First-principles data

| compound | space group | case | method | band gap Eg used in the calculation (HSE06 including spin–orbit interaction, overlap counted as negative) [eV] |
|---|---|---|---|---|
| CuGeAsS | #160 | temperature: 300, bands: hse06, doping: 20 | r2SCAN's bands fitted to HSE06's (with spin-orbit coupling) | 0.40 |